Simulation summary

Within rev-vdW-DF2, the NiCl2 + SiI3 → NiCl + SiClI3 reaction with all species adsorbed on Ni/Si-terminated NiSi(111) (remark: further bonds break past the saddle) is found to have a stretched Ni-Cl bond length in the TS geometry (bond breaking) of 2.43 angstrom, a Cl-Si separation at the saddle point for the nascent bond of 2.40 angstrom, a magnitude of the imaginary frequency at the transition state in the rigid-slab approximation of 70 cm^-1, a net Bader charge on the adsorbate in the activated complex of -1.31 e and a ZPE correction to the forward barrier of -0.01 eV. Within rev-vdW-DF2, the reaction NiCl2* → NiCl* + Cl* on Si-terminated NiSi2(111) (remark: it probably has a faster way to split) is found to have a stretched Ni-Cl bond length in the TS geometry (bond breaking) of 3.60 angstrom, a magnitude of the imaginary frequency at the transition state in the rigid-slab approximation of 38 cm^-1, a net Bader charge on the adsorbate in the activated complex of -1.26 e and a ZPE correction to the forward barrier of 0.00 eV.